First-principles data

At the DFT-r2SCAN level, Ba2Sr (I4/mmm) shows a NN Ba–Sr separation of 4.32 Å.

According to DFT-r2SCAN, Y2CuGa (P4/mmm) has an imaginary dielectric function ε_2 (interband only) at 3 eV of 13 and an imaginary dielectric function ε_2 (interband only) at 5 eV of 7.3.